Calculations on an O vacancy in amorphous In-Ga-Zn oxide (In:Ga:Zn = 3:1:2) (168-atom sample no. 3) with DD-PBE0 + transition-state theory with r²SCAN prefactors (remark: a learned potential made the glass; not checked against measurements; corrected for the glass's own relaxation) yield a log10 D (cm²/s) at 300 °C, EF at the CBM, with trapping in charge state 0 of -14.0.

With HSE06 on r²SCAN geometries, we obtain for a Ga atom (with a share of the trapped electrons; neighbours O at 1.88, 1.95 and 1.97 Å; nearest metal In at 2.64 Å; 4.63 Å from the defect) at interstitial H (charge -1; as a hydroxyl; nearest metals Zn at 2.6 Å, Zn at 2.6 Å, In at 2.6 Å, In at 2.6 Å and Ga at 2.7 Å) in non-crystalline In–Ga–Zn oxide with [In]:[Ga]:[Zn] = 5:1:3 (remark: such values missed their lab check; a learned potential made the glass; metals trap two of the electrons, and in HSE06 such forms are almost never as stable as charge +1; includes a lasting rearrangement of the glass) a C_Q (e²qQ/h) of ⁷¹Ga of -21.6 MHz and an EFG asymmetry parameter η of 0.31.

With LDA, we obtain for polar o-phase Hf0.5Zr0.5O2 (Pca21, No. 29) with S at an anion-site fraction of 6.25% (zero stress, one Hf16Zr16O60S4 SQS supercell, coherent switching, oxygen moving across the cation planes, Pbcm pathway) (remark: not checked against measurements) an energy barrier to polarisation reversal, ΔEb of 69.8 meV per formula unit, a relative energy of the reversed state (initial state = 0, dopants not redistributed) of 2.0 meV per formula unit and a Psp (half the switching charge along c) of 53.4 μC cm⁻².

With r²SCAN+rVV10, we obtain for B3 (zinc blende) AlN containing 18.8 at.% substitutional Be (cation-site basis) and 6.25% compensating V_N (N-site basis) (cell and ions relaxed to zero stress, single Al39Be9N45 SQS cell) a Q_Bader(Al), mean of 2.48 e, a Q_Bader(Be), mean of 1.72 e and a Q_Bader(N), mean of -2.49 e.

With PBE0-D3(BJ)//ωB97X-D3(BJ), we obtain for the gas-phase ligand exchange YCp3 + Al(CH3)3 → Y(CH3)Cp2 + Al(CH3)2Cp (remark: not checked against measurements) an enthalpy of reaction at 298 K of 114.9 kJ mol⁻¹.

With LDA, we obtain for polar orthorhombic (Pca21) Hf0.5Zr0.5O2 with Be on 3.12% of the cation sites and compensating vacancies on 1.56% of the O sites ((111) film at +2% biaxial strain, one quasi-random Zr16Hf15BeO63 cell, uniform polarization reversal with oxygen crossing the cation planes, through Pbcm) (remark: not checked against measurements) an energy barrier to polarisation reversal, ΔEb of 159.9 meV per formula unit, a relative energy of the reversed state (initial state = 0, dopants not redistributed) of 3.6 meV per formula unit and a Psp (half the switching charge along c) of 74.6 μC cm⁻².

With rev-vdW-DF2, we obtain for adsorbed cyclo[CH(Si)CHCHCHCH] on Ni–Si-terminated NiSi(010) (lattice setting b < a < c) a Bader net charge Q_ads of -1.09 e and a work-function difference between the surface with and without the adsorbate, one adsorbate per 1.16 nm² of -0.67 eV.

With HSE06 on r²SCAN geometries, we obtain for MgZnO2 (Pmc2₁) with 3.12% F substitution for O (1.3×10²¹ cm⁻³) (ordered alloy, periodic array of neutral dopants, site beside 2 Mg and 2 Zn, at the undoped r2SCAN lattice, site symmetry m, no spin-orbit coupling) (remark: not checked against measurements; another form is close in energy, and other methods may prefer it) a Fermi energy referenced to the CBM (RBA, dopant-free host, same electron density) of 1.103 eV and a rigid-band density of states at the Fermi level of the undoped host at the same electron concentration of 2.2e+21 per eV per cm³.

With r²SCAN on HSE06 geometries, we obtain for Rh on Hf's site in monoclinic HfO2 (P21/c) (charge 0, spin 1/2, about C1 symmetry, nucleus: O with 1 Rh at 1.91 Å and 2 Hf at 2.09 to 2.16 Å, 1.91 Å from the atom with the most spin) a ¹⁷O quadrupole coupling constant of -5.61 MHz and an atomic spin population (Voronoi partitioning) of 0.108 electrons.

Calculations on Zn_Al-Hf_Al in wurtzite AlN (P63mc) (charge +1, spin 1/2, about Cs symmetry, nucleus: N with 4 Al at 1.89 to 1.90 Å, 2.92 Å from the atom with the most spin) with HSE06 yield a ¹⁴N Fermi contact hyperfine constant of 2.64 MHz, a nitrogen-14 anisotropic hyperfine parameter (A∥ − a)/2 of 2.74 MHz, a ¹⁴N quadrupole coupling constant e²qQ/h of 0.34 MHz, an EFG asymmetry parameter η of 0.08, an atomic spin population (Voronoi partitioning) of 0.048 electrons and an atomic s spin population ρs (PAW sphere) of 0.002 electrons.

With harmonic transition-state theory on RPBE//rev-vdW-DF2, we obtain for H transfer to the surface, BH2OC(CH3)(CHC(CH3)(O))* → BHOC(CH3)(CHC(CH3)(O))* + H*, on Ru(10-11) (remark: a lower, chelated state may have been missed; further bonds break past the saddle) a base-10 logarithm of the forward reaction rate constant in s⁻¹ at 200 °C of 13.0, a base-10 logarithm of the forward reaction rate constant in s⁻¹ at 300 °C of 13.1 and a base-10 logarithm of the forward reaction rate constant in s⁻¹ at 400 °C of 13.1.

With r²SCAN+rVV10//rev-vdW-DF2, we obtain for the reaction Ti(C6H6)2(g) + 3 SiH2Cl2(g) → TiSi(s) + 2 C6H6(g) + 2 SiHCl3(g) + 2 H2(g) (remark: this method missed its lab check, putting depositions too far uphill) an E_elec(products) − E_elec(reactants) of -1.69 eV, a free energy of reaction, ΔGr, at 200 °C and a partial pressure of 1 bar for each gas of -2.72 eV, a free energy of reaction, ΔGr, at 300 °C and a partial pressure of 1 bar for each gas of -2.92 eV and a free energy of reaction, ΔGr, at 400 °C and a partial pressure of 1 bar for each gas of -3.13 eV.

Calculations on the bcc-Mo Σ19 (116)[1-10] symmetric tilt grain boundary containing Zn (segregant areal density 1.63 nm^-2) with r2SCAN (remark: this method missed its lab check) yield an impurity segregation energy at its preferred segregation site, relative to its preferred site in bulk molybdenum (negative if bound) of -1.02 eV.

With RPBE//rev-vdW-DF2, we obtain for CH3OH* dissociation into CH3* and OH* on Rh(211) with 9.4 preadsorbed CO per nm² (supercell area of 1.07 nm²) an apparent activation energy relative to the gas-phase reactant of 2.76 eV and a difference in gas-referenced transition-state energy between the covered and clean surfaces (covered − clean) of 1.37 eV.

Calculations on the reaction O-Si(SiCl3)(OH)2* + H2O → O-Si(OH)3* + SiHCl3 (co-reactant's ligand exchange; following O-H* + Si2Cl6 → O-Si(SiCl3)Cl2* + HCl and then O-Si(SiCl3)Cl2* + H2O → O-Si(SiCl3)Cl(OH)* + HCl and then O-Si(SiCl3)Cl(OH)* + H2O → O-Si(SiCl3)(OH)2* + HCl; the grafted Si is bonded to one O of the surface; SiCl3 = trichlorosilyl) on (101) surface of α-cristobalite SiO2 with 4.9 Q³ silanols per nm² (cell area 1.63 nm²) with HSE06-D3(BJ)//r²SCAN+rVV10 with a CCSD(T) cluster correction (remark: r2SCAN+rVV10 missed its lab check on barriers; a higher saddle may lie on the way) yield an E(TS) − E(adsorbed reactants) of 1.28 eV, a TS energy relative to isolated reactants of 0.52 eV and a reverse barrier height measured from the adsorbed product state of 2.15 eV.

Calculations on the reaction Ir(C2H4)2(Cp)* → Ir(C2H4)2* + (Cp)* on Ir(211) precovered with 7.7 O per nm² (supercell area of 1.82 nm²) with harmonic transition-state theory on r²SCAN+rVV10//rev-vdW-DF2 (remark: the same calculation in rev-vdW-DF2 missed its lab check on clean surfaces' barriers; the barrier may be too high, as the path starts above the reactants' lowest state; a lower path may have been missed; DFT didn't follow the whole path; may be too fast, as any rise to the separated fragments isn't counted) yield a base-10 logarithm of the forward reaction rate constant in s⁻¹ at 200 °C of -0.9, a base-10 logarithm of the forward reaction rate constant in s⁻¹ at 300 °C of 1.4 and a base-10 logarithm of the forward reaction rate constant in s⁻¹ at 400 °C of 3.0.